Calculated properties

In5Al2As7 (I-4m2), neutral In-on-Al antisite, 28-atom cell, from the pure elements by DFT-HSE06 (remark: doubtful: it includes the strain energy of another functional's geometry) -> E_form 0.46 eV
NpB2C (R-3m), neutral B on the C site, vs. pure elements, 24 atoms/cell by DFT-r2SCAN (remark: doubtful: it includes the strain energy of another functional's geometry) -> E_form 0.67 eV